Simulation summary

An In atom (bonded to 6 O; 3.92 Å from the defect) at an O vacancy (charge +2; the missing O was bonded to 1 In, 1 Ga and 2 Zn; nearest metals Zn at 1.9 Å, Ga at 2.0 Å, Zn at 2.4 Å, In at 2.5 Å and Ga at 3.2 Å) in amorphous form of InGaZnO4 was studied in r2SCAN (remark: such values missed their lab check, which had only other elements; a learned potential made the glass), where its ¹¹⁵In NQCC (C_Q) equals -127 MHz and its EFG asymmetry parameter η equals 0.30.
A C atom (bonded to 2 H, O and C) of intact adsorbed EtOH on bare Si0.5Ge0.5(100), with buckled dimers (p(2×2)) (coverage 0.82 per nm²) was studied in HSE06 ΔSCF on r²SCAN+rVV10 geometries (remark: one random arrangement of the alloy; less sure, as electrons probably drifted into a level that the hole pulls down), where its C 1s binding energy (referenced to the vacuum level of the adsorbate-free surface, calibrated to one measured line) equals 292.20 eV.
Within ωB97M-V//ωB97X-D3(BJ), the gas-phase oxidative addition of CH3CH2I to the N,N'-dimethylacetamidinate complex Rh(Me-amd)(CO)2, forming Rh(Me-amd)(C2H5)I(CO)2 (Me-amd: N,N'-dimethylacetamidinate) (remark: this method missed its lab check on activation energies; backside and radical paths weren't searched) is found to have an enthalpic barrier at 298 K from infinitely separated reactants along the singlet reaction path of 161.7 kJ/mol.
SiH3CH3* splitting into CH3* and SiH3* on the (112) facet of tetragonal MoSi2, Si-terminated, with 8.1 Cl per nm² preadsorbed (A = 1.24 nm²) was studied in harmonic transition-state theory on rev-vdW-DF2 (remark: this method missed its lab check on clean surfaces' barriers; the surface itself rearranges; the layer rearranges into a higher form than its reference, and a lower one may exist; the layer has a lower arrangement that the search missed; may include a further rebuilding of the surface), where its log10 of the reverse rate constant in s⁻¹ at 300 °C, per site at unit coverages equals -1.5.
a single Sn atom adsorbed at an A-type, square-microfaceted step of Re(0001) was studied in r²SCAN+rVV10 (remark: this method missed its lab check on metal adatoms), where its adsorption energy of the adatom attached to the step from the lower terrace, free-atom reference (negative = bound) equals -5.471 eV.
An O atom (bonded to 2 In and 1 Ga; 3.08 Å from the defect) at an O vacancy holding one H (charge -1; as H on metal; the missing O was bonded to 1 In, 1 Ga and 2 Zn; nearest metals Zn at 1.5 Å, Ga at 1.7 Å, Zn at 2.0 Å, In at 2.6 Å and Ga at 3.5 Å) in amorphous indium gallium zinc oxide with an atomic ratio of In:Ga:Zn = 1:3:6 was studied in r2SCAN (remark: such values missed their lab check; a learned potential made the glass; metals trap two of the electrons, and in HSE06 such forms are almost never as stable as charge +1), where its C_Q (e²qQ/h) of ¹⁷O equals 2.10 MHz and its EFG asymmetry parameter η equals 0.89.
The reaction O-BF2* + H2O → O-BF(OH)* + HF (co-reactant's ligand exchange; following O-H* + BF3 → O-BF2* + HF; the grafted B is bonded to one O of the surface) on low-cristobalite SiO2(101) carrying 4.9 single (Q³) SiOH groups per 100 Å² (simulation cell of area 1.63 nm²) was studied in HSE06-D3(BJ)//r²SCAN+rVV10 (remark: not checked against measurements), where its ΔE_ads of the pre-reaction complex (negative when bound) equals -0.92 eV, its ΔE from infinitely separated reactants to infinitely separated products equals 0.02 eV, its energy of the separated products relative to the separated reactants for the best site identified equals -0.09 eV, its reaction energy ΔE from non-interacting reactants to adsorbed products, desorption not included equals -0.46 eV and its energy change on desorption of the product molecule (adsorbed → gas) equals 0.48 eV.
Within r²SCAN ΔSCF on r²SCAN+rVV10 geometries, a C atom (in C6H16NSi; bonded to H, N and 2 C; C-N 1.52 Å, C-C 1.53 Å) of reacted SiH3(NiPr2) (split into C6H16NSi (on Ga and O) and H (on Ga)) on clean β-Ga2O3(010) slab (surface concentration Γ = 0.73 nm⁻²) (remark: its lab check passed, but had no case like this; the surface is metastable, as it has a lower form; other products may be lower) is found to have a C 1s binding energy (referenced to the vacuum level of the adsorbate-free surface, calibrated to one measured line) of 291.71 eV.
Within optB88-vdW//rev-vdW-DF2, the reaction Hf(Cp)* + H* → Hf* + CpH* on Hf/N-terminated HfN(100) (remark: the same calculation in rev-vdW-DF2 missed its lab check; a lower minimum lies just before the saddle; only an estimate, as no saddle converged) is found to have an activation energy relative to the separately adsorbed reactants of 2.24 eV.
Within PBE0-D3(BJ)//ωB97X-D3(BJ), the gas-phase reaction of (1,3-butadiene)(cyclopentadienyl)rhodium with HI to form Rh(CH2CHCHCH2)I and cyclopentadiene (remark: the same calculation in ωB97M-V missed its lab check on activation energies; the saddle lies below the separated products) is found to have an enthalpic barrier at 298 K from infinitely separated reactants along the singlet reaction path of 50.2 kJ/mol.
A nitrogen interstitial neighboring an indium atom occupying a gallium lattice site in wurtzite gallium nitride in No. 186 (spin-polarized, total moment 2 μB at charge state +1 and 1 μB at charge state 0, not the lowest-energy structure but a metastable one at charge state 0) was studied in DD-r²SCAN (remark: the pair isn't bound at some charges), where its mass-weighted lattice relaxation ΔQ between the +1 and 0 charge states equals 3.58 amu^½ Å and its largest shift in atomic position between the relaxed +1 and 0 charge states equals 0.49 Å.
A rhodium atom occupying a titanium lattice site in rutile (titanium dioxide) (spin-polarized, total moment 3 μB at charge state +2 and 2 μB at charge state +1) was studied in HISS (remark: depends on the cell's size; from an extrapolated curve; such values missed their lab check), where its lattice relaxation energy in charge state +2, starting from the relaxed structure of charge state +1 equals 1.38 eV and its S (q = +2, from the q = +1 geometry) equals 35.